Q: What does PBE+D3(BJ) give for SnPtSe4 [P-3m1] (using the VPtSe4 cell parameters)?
A: The N(E) within ~0.2 eV of EF is 0.207 states/eV per atom.